DFT results

ωB97M-V//r²SCAN+rVV10 predicts that tetrakis(dimethylamido)hafnium adsorbed on a full inhibitor layer of butyl(dimethylamino)dimethylsilane (bound by SiMe2(nBu)(NMe2) + H* → SiC6H15* + C2H7N; 2.1 per nm²), less one molecule per cell, on OH-terminated amorphous SiO2 (4.1 OH nm⁻²) (1.45 nm² cell) (remark: not checked against measurements; one patch of a glass that a learned potential made; the slab has a lower form) has an energy change on adsorption of the intact molecule (negative if bound) of -1.15 eV.
optB88-vdW//rev-vdW-DF2 predicts that adsorbed MoOF on Mo(321) (remark: the same calculation in rev-vdW-DF2 missed its lab check) has a surface binding energy of the adsorbate, Eb (negative if bound) of -6.33 eV and a formation energy referenced to solid Mo and gas-phase HF, H2O and H2 of -3.09 eV.